SnPd5Sb (P4/mmm, No. 123) by DFT (r2SCAN) => interband contribution to ε_2 at 3 eV 9.4, interband contribution to ε_2 at 5 eV 5.9
Ga4Pt3RhBa2 (P-4m2, No. 115) by DFT (r2SCAN) => interband contribution to ε_2 at 3 eV 8.5, interband contribution to ε_2 at 5 eV 5.6
SrMg3Zn2 (P6/mmm) by DFT (r2SCAN) => interband contribution to ε_2 at 0.5 eV 89, interband contribution to ε_2 at 0.75 eV 47, interband contribution to ε_2 at 1 eV 44, interband contribution to ε_2 at 1.25 eV 33, interband contribution to ε_2 at 1.5 eV 23, interband contribution to ε_2 at 2 eV 10
Zr2AsTe (P6_3/mmc, No. 194) by DFT (r2SCAN) => interband contribution to ε_2 at 0.5 eV 27, interband contribution to ε_2 at 0.75 eV 40, interband contribution to ε_2 at 1 eV 35, interband contribution to ε_2 at 1.25 eV 20, interband contribution to ε_2 at 1.5 eV 13, interband contribution to ε_2 at 2 eV 13
Li5Mg7 (C2/m) by DFT (r2SCAN) => interband contribution to ε_2 at 0.5 eV 54, interband contribution to ε_2 at 0.75 eV 15, interband contribution to ε_2 at 1 eV 6.9, interband contribution to ε_2 at 1.25 eV 7.4, interband contribution to ε_2 at 1.5 eV 24, interband contribution to ε_2 at 2 eV 21
CuSrS2 (P4/nmm, No. 129) by DFT (r2SCAN) => interband contribution to ε_2 at 0.5 eV 2.0, interband contribution to ε_2 at 0.75 eV 1.1, interband contribution to ε_2 at 1 eV 1.4, interband contribution to ε_2 at 1.25 eV 1.5, interband contribution to ε_2 at 1.5 eV 2.1, interband contribution to ε_2 at 2 eV 1.8
Mn2N (dimanganese nitride) (P4_2/mnm, No. 136) by DFT (r2SCAN) => interband contribution to ε_2 at 0.5 eV 8.8, interband contribution to ε_2 at 0.75 eV 9.1, interband contribution to ε_2 at 1 eV 17, interband contribution to ε_2 at 1.25 eV 21, interband contribution to ε_2 at 1.5 eV 17, interband contribution to ε_2 at 2 eV 18
CuIr2Ba (R3m, No. 160) by DFT (r2SCAN) => interband contribution to ε_2 at 3 eV 12, interband contribution to ε_2 at 5 eV 6.5
Fe4Au (I4/m) by DFT (r2SCAN) => interband contribution to ε_2 at 0.5 eV 64, interband contribution to ε_2 at 0.75 eV 28, interband contribution to ε_2 at 1 eV 23, interband contribution to ε_2 at 1.25 eV 22, interband contribution to ε_2 at 1.5 eV 21, interband contribution to ε_2 at 2 eV 15
GaInPt5 (P4/mmm, No. 123) by DFT (r2SCAN) => interband contribution to ε_2 at 3 eV 12, interband contribution to ε_2 at 5 eV 6.7
Ti3CrMn4 (P4/mmm) by DFT (r2SCAN) => interband contribution to ε_2 at 3 eV 18, interband contribution to ε_2 at 5 eV 11
NiSr3Ba (I4mm, No. 107) by r2SCAN+rVV10 => interband contribution to ε_2 at 3 eV 4.6, interband contribution to ε_2 at 5 eV 1.2
Zr2BCl2 (R-3m, No. 166) by r2SCAN+rVV10 => interband contribution to ε_2 at 0.5 eV 0.00, interband contribution to ε_2 at 0.75 eV 0.01, interband contribution to ε_2 at 1 eV 0.31, interband contribution to ε_2 at 1.25 eV 2.0, interband contribution to ε_2 at 1.5 eV 4.1, interband contribution to ε_2 at 2 eV 4.5
La2Cu2In (P4/mbm) by DFT (r2SCAN) => interband contribution to ε_2 at 0.5 eV 65, interband contribution to ε_2 at 0.75 eV 57, interband contribution to ε_2 at 1 eV 39, interband contribution to ε_2 at 1.25 eV 24, interband contribution to ε_2 at 1.5 eV 19, interband contribution to ε_2 at 2 eV 16
ZrY2Te4 (C2/m, No. 12) by r2SCAN+rVV10 => interband contribution to ε_2 at 0.5 eV 20, interband contribution to ε_2 at 0.75 eV 18, interband contribution to ε_2 at 1 eV 14, interband contribution to ε_2 at 1.25 eV 8.4, interband contribution to ε_2 at 1.5 eV 6.2, interband contribution to ε_2 at 2 eV 7.9
Rh6IrPt5 (Immm) by DFT (r2SCAN) => interband contribution to ε_2 at 0.5 eV 160, interband contribution to ε_2 at 0.75 eV 82, interband contribution to ε_2 at 1 eV 59, interband contribution to ε_2 at 1.25 eV 46, interband contribution to ε_2 at 1.5 eV 39, interband contribution to ε_2 at 2 eV 26
Pd5Ge (Cmmm, No. 65) by DFT (r2SCAN) => interband contribution to ε_2 at 0.5 eV 95, interband contribution to ε_2 at 0.75 eV 62, interband contribution to ε_2 at 1 eV 59, interband contribution to ε_2 at 1.25 eV 40, interband contribution to ε_2 at 1.5 eV 29, interband contribution to ε_2 at 2 eV 18
ordered Ta0.8Nb0.2Mo (P4/mmm, No. 123) by DFT (r2SCAN) => interband contribution to ε_2 at 0.5 eV 46, interband contribution to ε_2 at 0.75 eV 32, interband contribution to ε_2 at 1 eV 28, interband contribution to ε_2 at 1.25 eV 29, interband contribution to ε_2 at 1.5 eV 20, interband contribution to ε_2 at 2 eV 16
BaIr3Si2 (P6/mmm) by DFT (r2SCAN) => interband contribution to ε_2 at 0.5 eV 85, interband contribution to ε_2 at 0.75 eV 46, interband contribution to ε_2 at 1 eV 24, interband contribution to ε_2 at 1.25 eV 20, interband contribution to ε_2 at 1.5 eV 16, interband contribution to ε_2 at 2 eV 12
Al3CuNb12 (Pmmm, No. 47) by DFT (r2SCAN) => interband contribution to ε_2 at 3 eV 20, interband contribution to ε_2 at 5 eV 11
ordered Hf0.5Zr0.5Sn2 (Amm2, No. 38) by DFT (r2SCAN) => interband contribution to ε_2 at 0.5 eV 53, interband contribution to ε_2 at 0.75 eV 41, interband contribution to ε_2 at 1 eV 31, interband contribution to ε_2 at 1.25 eV 31, interband contribution to ε_2 at 1.5 eV 29, interband contribution to ε_2 at 2 eV 26
Al3Zr2C4 (P6_3/mmc, No. 194) by DFT (r2SCAN) => interband contribution to ε_2 at 3 eV 4.5, interband contribution to ε_2 at 5 eV 11
Pt8NiCa3 (R-3m, No. 166) by DFT (r2SCAN) => interband contribution to ε_2 at 3 eV 10, interband contribution to ε_2 at 5 eV 5.9
Ag4Mg (C2/m, No. 12) by DFT (r2SCAN) => interband contribution to ε_2 at 3 eV 3.9, interband contribution to ε_2 at 5 eV 3.5
In2BiS4 (Imma, No. 74) by r2SCAN+rVV10 => interband contribution to ε_2 at 3 eV 4.6, interband contribution to ε_2 at 5 eV 10
Au2GaBi (R-3m) by DFT (r2SCAN) => interband contribution to ε_2 at 3 eV 12, interband contribution to ε_2 at 5 eV 4.0
ScSrAs (I4/mmm, No. 139) by r2SCAN+rVV10 => interband contribution to ε_2 at 0.5 eV 13, interband contribution to ε_2 at 0.75 eV 14, interband contribution to ε_2 at 1 eV 9.6, interband contribution to ε_2 at 1.25 eV 7.0, interband contribution to ε_2 at 1.5 eV 6.5, interband contribution to ε_2 at 2 eV 3.0
W3Ni2N (P4132) by DFT (r2SCAN) => interband contribution to ε_2 at 3 eV 22, interband contribution to ε_2 at 5 eV 11
Co3RhSe8 (C2/m) by r2SCAN+rVV10 => interband contribution to ε_2 at 0.5 eV 37, interband contribution to ε_2 at 0.75 eV 26, interband contribution to ε_2 at 1 eV 27, interband contribution to ε_2 at 1.25 eV 22, interband contribution to ε_2 at 1.5 eV 17, interband contribution to ε_2 at 2 eV 17
CuBaAs2 (Cmcm, No. 63) by DFT (r2SCAN) => interband contribution to ε_2 at 3 eV 9.8, interband contribution to ε_2 at 5 eV 7.7
BiPt9Zr2 (P4/mmm, No. 123) by DFT (r2SCAN) => interband contribution to ε_2 at 0.5 eV 18, interband contribution to ε_2 at 0.75 eV 20, interband contribution to ε_2 at 1 eV 34, interband contribution to ε_2 at 1.25 eV 32, interband contribution to ε_2 at 1.5 eV 34, interband contribution to ε_2 at 2 eV 38
SnGa9In2 (P4/mmm, No. 123) by DFT (r2SCAN) => interband contribution to ε_2 at 3 eV 5.3, interband contribution to ε_2 at 5 eV 1.1